First-principles data

| Compound | System | Functional | Remark | Result |
|---|---|---|---|---|
| wz-AlN:Sr,Si with 4.17% Sr and 4.17% Si as percentages of all cation sites | zero external stress, random alloy modelled by one Al44Sr2Si2N48 SQS, no domain walls | LDA | the same calculation in r2SCAN+rVV10 missed its lab check | piezoelectric charge constant d33 6.3 pm/V; piezoelectric charge constant d31 -2.6 pm/V; piezoelectric charge constant d15 -4.0 pm/V; piezoelectric strain coefficient d33,f of a laterally clamped film, along c 4.65 pm/V |
| a vacancy of Se in free-standing monolayer 2H-WSe2 | - | dielectric-dependent range-separated hybrid r2SCAN | - | charge state with the lowest formation energy at midgap EF 0.00 e; most positive thermodynamically stable charge 0.00 e; most negative stable charge state -1 e |
| p-OSG (SiCOH) with 2 CH3 per 3 Si (cell composition Si27C18O45H54) | one HF molecule, single-cell bottleneck, center-to-nearest-atom distance 2.25 Å in the pristine glass, closest approach 2.40 Å between F and H | transition-state theory on r2SCAN+rVV10 | not checked against measurements; the glass is a bond-switching model; the top is approximate, as no saddle converged; uncertain by an order of magnitude or more; a real film may be far more permeable | log₁₀ gas permeability in mol·m/(m²·s·Pa), that cell, dilute limit, 200 °C -10.6; log₁₀ gas permeability in mol·m/(m²·s·Pa), that cell, dilute limit, 400 °C -11.3 |
| amorphous HfO2 film on a monolayer of WS2 | O atom (bonded to 1 H at 0.96 Å and 3 Hf at 2.17 to 2.61 Å; 1.4 Å into the amorphous HfO2 from the interface) in a stack | PBEsol ΔSCF on HSE06+D3(BJ) geometries | atoms' shifts narrowly missed their lab check; one small model of the interface | O 1s core-electron binding energy shift (ΔCEBE), with the a-HfO2 interior average set to zero 1.09 eV; initial-state O 1s core-level shift with respect to the average line position inside the a-HfO2 0.53 eV; final-state part of the O 1s CLS (vs. a-HfO2 interior mean) 0.56 eV |